Task: estimate the PBEsol on rescaled r2SCAN geometries result for an unsupported 1.45-nm-thick nanosheet with (010) faces, made of orthorhombic Si1 Ti1 (Pnma) (thickness of 8 atomic planes).
Answer: density of states at the Fermi level 0.444 states/(eV atom)

Q: What does B3LYP-D4/C-PCM give for the breaking of the W-O bond in a cluster model of WO3, WO2(OH)-OWO2OH, on reaction with H3PO4 in the aqueous phase (4 additional explicit waters, etchant concentration 1 mol/L, via initial coordination of the entering group to the metal) (remark: this method missed its lab check; B3LYP-D4 and ωB97M-V disagree, so the saddle may be misplaced; the metal has fewer neighbors than in many solids, so may react far more easily than its film; the metal may hold too few waters; ωB97M-V's barriers on metals are below measured ones; forms with a further bridge, which can be much lower, were left out)?
A: The ΔG(lower → upper point) at T = 25 °C using the barrier-determining pair from ωB97M-V is 16.6 kJ mol⁻¹.

Q: What does r2SCAN+rVV10 on rev-vdW-DF2 geometries give for an ordered monolayer of the carboxylic acid C7H6O2 (R-COOH → RCOO* + ½ H2, R = phenyl) on clean palladium (111) surface (remark: not checked against measurements; r2SCAN+rVV10's magnetism here may be an artefact; a small difference, which magnifies errors)?
A: The energy change per molecule added on taking the packing density from 3.81 to 4.36 per nm² (negative if energy is released) is -0.8 eV.

Task: estimate the HSE06 ΔSCF on r2SCAN+rVV10 geometries result for a surface Ga atom (bonded to 3 As, and to Cl of the adsorbate; 0.4 Å below the adsorbate-free surface's top heavy atom) beside intact adsorbed AlMe2Cl on bare GaAs(110) (coverage 0.74 per nm²) (remark: its lab check passed, but had no case like this).
Answer: Ga 2p3/2 chemical shift referenced to the substrate's own Ga 2p3/2 line 0.14 eV

Q: What does r2SCAN on HSE06 geometries give for the O–S complex (OP–SP) in zinc-blende GaP (F-43m) (q = +1, S = 1/2, approximate Cs symmetry) (remark: this charge is never the stable one)?
A: The sum of Ga atomic spin populations is 0.56 electrons, the sum of O atomic spin populations is 0.10 electrons, the sum of P atomic spin populations is 0.28 electrons and the sum of S atomic spin populations is 0.06 electrons.

Task: estimate the rev-vdW-DF2 result for C2H4(ads) → CH2CH(ads) + H(ads) on Al/Cu-terminated θ-CuAl2(101) (remark: this method missed its lab check).
Answer: energy barrier for the surface reaction from the adsorbed initial state 1.19 eV and apparent activation barrier, referenced to the gas-phase reactant 0.68 eV

Q: What does r2SCAN molecular dynamics give for one impact of a neutral 50 eV Ar atom on GaN(0001) covered with ¾ Cl per top-layer Ga (incident along the normal, on a line that passes 1.65 Å from Cl 1.8 Å above the top and 1.91 Å from Cl 1.8 Å above the top, slab at 0 K) (remark: one trajectory, not a mean)?
A: The maximum depth d_max of Ar below the topmost host atom (negative above it) is -1.15 angstrom, the closest-approach distance r_min of the projectile to any chlorine atom is 1.86 angstrom, the closest-approach distance r_min of the projectile to any gallium atom is 1.36 angstrom and the closest-approach distance r_min of the projectile to any nitrogen atom is 2.43 angstrom.

Q: What does r2SCAN+rVV10//rev-vdW-DF2 give for IrF6 adsorbed on the Ir(211) surface precovered with 6.4 × 10^14 CH3/cm² (surface cell area 1.09 nm²) (remark: the same calculation in rev-vdW-DF2 missed its lab check on clean surfaces; an adsorbed state may be short-lived; it binds differently on the clean surface)?
A: The change in adsorbate binding energy from the clean surface (positive = weakened, negative = strengthened) is 0.49 eV.